First-principles data

According to r²SCAN, the (111) cubic BFe$_2$Rh$_6$ surface (space group #225) (17.9 Å film) has a magnetic moment of 1.02 μB/atom. At the r2SCAN+rVV10 level, monoclinic Al$_2$InN$_4$Sc (space group #12) shows a volume of 10.1 Å³/atom.